Calculated properties

When Hf on Y's site next to N on O's site in cubic Y2O3 (space group Ia-3) (charge -1, spin 1/2, on the Y site with 6 O at a mean 2.28 Å, about C1 symmetry, nucleus: Y with 6 O at 2.24 to 2.38 Å, 3.81 Å from the atom with the most spin) is calculated with HSE06 (remark: hardly checked against measurements for such a metal; the orbital term is left out, and may be large; the isotropic part lacks core polarization), the principal ⁸⁹Y hyperfine value (smallest in size) is -18.2 MHz, the principal ⁸⁹Y hyperfine value (middle in size) is -19.2 MHz and the principal ⁸⁹Y hyperfine value (largest in size) is -26.5 MHz.